{"formula": "strained AlIn3Sb4 with ε = +1.6%", "xc": "golden rule with model ε(q) on k·p from HSE with spin-orbit coupling, exact exchange interpolated by composition", "base-10 logarithm of the direct electron Auger coefficient [cm⁶/s]": -28.86}
{"formula": "orthorhombic iridium monosilicide", "case": "(011) surface", "xc": "learned potential, on a structure that it relaxed and DFT didn't", "H adsorption energy from a machine-learned potential (geometry optimized with that potential, not DFT) [eV]": -0.49, "O adsorption energy from a machine-learned potential (geometry optimized with that potential, not DFT) [eV]": 0.37, "E_ads(H) − E_ads(O) from an MLIP (MLIP-relaxed structure, no DFT relaxation) [eV]": -0.86}
{"formula": "LaRhSi3", "sg": "I4mm", "xc": "r2SCAN", "V/N [A^3/atom]": 18.0}
{"formula": "ThAuSi", "sg": "P-6m2", "case": "(10-11) surface", "xc": "r2SCAN+rVV10", "surface energy γ [J m⁻²]": 1.48}